Calculated properties

| compound | system | functional | remark | result |
|---|---|---|---|---|
| amorphous Ga-Zn oxide (Ga:Zn = 1:2) | O atom (bonded to 1 Ga and 2 Zn; 2.55 Å from the defect) at interstitial H (charge -1; as H on metal; nearest metals Zn at 1.7 Å, Zn at 1.8 Å, Zn at 1.9 Å, Zn at 2.6 Å and Zn at 3.3 Å) | DFT-r2SCAN | not checked against measurements; a learned potential made the glass; usually not the lowest form at this charge; without the cell's charged background, about 0.2 eV higher per unit of positive charge; with the core hole its sign may differ | initial-state contribution to the O 1s binding energy shift from the average over O atoms in the defect-free film -0.63 eV; initial-state contribution to the O 1s binding energy shift, referenced to the same atom with no defect present -0.34 eV |
| H interstitial in amorphous In-Ga-Zn-O (In:Ga:Zn = 2:2:1) | structure 6, 168 atoms per cell | HISS + transition-state theory with r2SCAN prefactors | a learned potential made the glass; the activation energy is too high, to judge by measurements; corrected for the glass's own relaxation | log10(D [cm²/s]) (q = +1, T = 100 °C) -17.4; log10(D [cm²/s]) (q = +1, T = 200 °C) -14.0; log10(D [cm²/s]) (q = +1, T = 300 °C) -11.8; log10(D [cm²/s]) (q = +1, T = 400 °C) -10.2 |
| hydroxylated rutile SnO2(110), with 4.7 terminal OH and 4.7 bridging OH per nm² | ordered monolayer of the silanetriol C6H8O3Si (O-H* + R-Si(OH)3 → O-Si(OH)2R* + H2O, R = phenyl), Γ = 3.11 molecules nm⁻², 2/cell | rev-vdW-DF2 | sensitive to the slab's thickness; the silanes aren't cross-linked; includes a rearrangement of the surface | average number of bonds to the surface 1 per molecule; avg. bond length, adsorbate Si to substrate O 1.68 Å |
| gaseous Ge(Me-amd)2⁻ | doublet, rearranged, anion of: bis(N,N'-dimethylacetamidinato)germanium | ωB97X-D3(BJ) | the ion is at best metastable | vibrational zero-point energy 7.071 eV |